First-principles data

* Li10Cu2BN5 in R-3m, #166: DFT (r2SCAN) theoretical band gap 0.12 eV
* HoLuS3 in R32, #155: hybrid DFT (HSE06) (remark: 4f levels left out) theoretical band gap 3.30 eV